First-principles data

Crystal & Space group & Method & Remark & Formation energy [eV atom⁻¹] \\
\hline
In2Ga3AlP6 & P3m1 & r2SCAN & - & -0.48 \\
VNbO$_4$ & Imm2 & PBE & - & -2.49 \\
OsPBi & Pmn2$_1$ & PBE & - & -0.01 \\
Zr$_2$GeSiO$_8$ & I-4 & LDA & doubtful: it includes the strain energy of another functional's geometry & -3.24 \\